DFT results

- Ca2MgFe(CO3)4 (P-1), for T = 300 K: r2SCAN+U lattice thermal conductivity 4.1 W/(m K), isotopically pure lattice thermal conductivity 4.1 W/(m K), lattice thermal conductivity in 100 nm grains 3.4 W/(m K), lattice thermal diffusivity 1.7 mm²/s, isochoric heat capacity 2.40 MJ/(m³ K), heat capacity weighted anharmonic linewidth percent of frequency 2.4